Simulation summary

monoclinic NiCu4 in C2/m | EAM (force field) | mean atomic volume: 11.7 Å3/atom
monoclinic HfTa2Mo2C5 in C2/m | MACE-MPA-0 (machine-learned potential) | mean atomic volume: 11.2 Å3/atom
Ni in Fm-3m, (001) surface, 3.5 Å film | LDA | specific surface energy: 2.90 J m⁻² [measured: Ni (Fm-3m): mean surface energy = 2.28 J/m² (crystal-vapor)]
GaAlAsBi in R3m, neutral Ga-on-As antisite, 28-atom cell, from the pure elements | PET-OMAD-S (machine-learned potential) | formation enthalpy: 1.21 eV